crystal, space group, system, theory, remark, result
In5GaSb6, C222, +2% biaxial strain in the (010) plane, rMS-RPBEl, -, strain energy Es 4.881 meV per atom; mean in-plane normal stress in the tension-positive convention 1.184 GPa
Nb₅Ni₂, No. 139, 4 GPa, PET-MAD-S 1.6 (machine-learned potential), -, average volume per atom 16 Å^3/atom
LaCN₂Cl, No. 11, "under biaxial strain of -3.6% in the (001) plane, other dimensions fixed", PBEsol, -, mean NN distance 1.810 Å; shortest bond length from Cl to its first coordination sphere 2.942 Å; longest Cl–X distance (X = first-shell neighbor) 3.440 Å
TaPd₈, No. 139, -, r2SCAN+rVV10, -, DOS near EF (about ±0.2 eV) 0.694 states/eV per atom
WP₂, No. 140, -, rev-vdW-DF2, -, DOS near EF (about ±0.2 eV) 0.567 states/eV per atom
C₁₀H₆Cl₂N₂S₂, No. 2, 4 GPa, rVV10, -, frequency of the lowest Γ-point optical mode (negative values denote imaginary frequencies) 76.10 cm-1
M'-type ErTaO₄, -, -, HSE06, -, calculated energy gap 5.7 eV
Bi₂TeO₆, No. 64, -, MACE-MPA-0+D3(BJ) (machine-learned potential), -, E_form -1.4 eV/atom
Ti₂Rh₄Ni₂B, No. 139, -, PBEsol, without LO-TO splitting, highest phonon wavenumber at q = 0 (without LO–TO splitting) 681 cm-1
Li₂SrGeS₃Se, No. 8, cell parameters taken from Li₂BaGeS₃Se, HSE06, -, mean NN distance 2.421 Å; Sr-site bond length averaged over the 8 nearest neighbours 3.279 Å
Cr₂AgSe₄, No. 227, ferromagnetic alignment, r²SCAN, -, maximum spin magnetic moment on a single atom 3.120 μ_B
CaCdV₂O₇, No. 5, -, r2SCAN+D3(BJ)-ATM, -, E_form -2.6 eV/atom
Na₂Li₂CaBi₂, No. 166, -, SCAN+rVV10, -, average volume per atom 26 Å^3/atom
LiAl₂NbO₆, No. 146, -, MACE-MPA-0 (machine-learned potential), -, average volume per atom 10 Å^3/atom
MoNiAg₂Al₆, No. 38, 3 GPa, r²SCAN, -, longest Ni–X distance (X = first-shell neighbor) 2.813 Å; relative change in volume ΔV/V0 -2.261 %
Sn4Ge2S3Te3, P2/m, at 3 GPa, PET-MAD-S 1.6 (machine-learned potential), -, average volume per atom 26 Å^3/atom
In2AgSb, Amm2, -, PBEsol, -, DOS near EF (about ±0.2 eV) 0.378 states/eV per atom; average band velocity magnitude at EF 7.000 10⁵ m/s
Cd₂Ga₂Sn₃, No. 1, -, PET-OMAD-S (machine-learned potential), doubtful, ΔE relative to the P1̄ ordered structure (50% unlike pairs) -4.352 meV per atom
Ti₄GeC₂P, No. 187, -, PET-MAD-S 1.6 (machine-learned potential), -, average volume per atom 13 Å^3/atom
Au₂AlGaO₄, No. 166, -, LDA, doubtful: the gap is so narrow that the bands may be inverted, effective mass of electrons 0.48 m0
V₂Sn, No. 63, cell parameters taken from V₂Al, r²SCAN, -, DOS near EF (about ±0.2 eV) 0.553 states/eV per atom
SrBiFeSnO₆, No. 146, cell parameters taken from SrBiFeTiO₆, r²SCAN, -, Voigt–Reuss–Hill shear modulus 73.61 GPa; Young's modulus (Voigt–Reuss–Hill average) 193.9 GPa; single-crystal elastic constant C11 298.1 GPa; single-crystal elastic constant C12 166.3 GPa; single-crystal elastic constant C13 109.2 GPa; single-crystal elastic constant C33 247.3 GPa
Zr5N4, R-3m, at 5 GPa, PET-OMat-S (machine-learned potential), -, average volume per atom 13 Å^3/atom
Sc₄GeTe₃, No. 221, -, MACE-MPA-0 (machine-learned potential), -, bulk modulus K 62 GPa